DFT results

When a Gd-on-Zn substitution in zinc blende ZnS [F-43m] is calculated with r²SCAN, the Bader charge of the Gd atom (defect charge +1) is 1.90 e.